Computed values

TiCu₂Al contact to SiGe(110)
functional: r²SCAN
specific interface energy γi: 1.02 J/m²

ScSi on Si(001), with segregated Pt
functional: r²SCAN
specific interface energy γi: 0.59 J/m²

TiPt₈ contact to GaN(0001̄)
functional: r²SCAN
specific interface energy γi: 0.68 J/m²

Ni₃Sb contact to 4H-SiC(0001̄)
functional: r²SCAN
specific interface energy γi: 1.02 J/m²

V3Si on Si(110), with segregated Sr
functional: r²SCAN
specific interface energy γi: 0.65 J/m²

W contact to GaN(0001)
functional: r²SCAN
specific interface energy γi: 2.08 J/m²

PdCu contact to c-BN(110)
functional: r²SCAN
specific interface energy γi: 3.57 J/m²

WGe₂ contact to InAlAs₂(110)
functional: r²SCAN
specific interface energy γi: 1.31 J/m²

Zr₂Si contact to Si(111), with Cl segregation
functional: r²SCAN
specific interface energy γi: 0.58 J/m²

PdIn contact to SiGe(110)
functional: r²SCAN
specific interface energy γi: 0.54 J/m²

RhGe on InP(001)
functional: r²SCAN
specific interface energy γi: 0.76 J/m²

NiSi₂ contact to CdS(0001)
functional: r²SCAN
specific interface energy γi: 0.89 J/m²

Ir contact to GaN(101̄0)
functional: r²SCAN
specific interface energy γi: 2.50 J/m²

NiZn contact to 3C-SiC(100)
functional: r²SCAN
specific interface energy γi: 1.78 J/m²

Ca₂N contact to Si(100)
functional: r²SCAN
specific interface energy γi: 0.50 J/m²

ZrC contact to GaAs(100)
functional: r²SCAN
specific interface energy γi: 0.69 J/m²

Pb contact to 3C-SiC(100)
functional: r²SCAN
specific interface energy γi: 1.90 J/m²

NiSi contact to InAs(110)
functional: r²SCAN
specific interface energy γi: 1.18 J/m²

Y₃Au₂ contact to ZnS(001)
functional: r²SCAN
specific interface energy γi: -2.33 J/m²

AgZn contact to 3C-SiC(100)
functional: r²SCAN
specific interface energy γi: 1.58 J/m²

Y5Sn3 on 6H-SiC(000-1)
functional: r²SCAN
specific interface energy γi: 1.55 J/m²

ScGa₂ contact to Si(110)
functional: r²SCAN
specific interface energy γi: 0.73 J/m²

VSi2 on GaN(000-1)
functional: r²SCAN
specific interface energy γi: 2.45 J/m²

ZrVSi contact to Si(110)
functional: r²SCAN
specific interface energy γi: 0.82 J/m²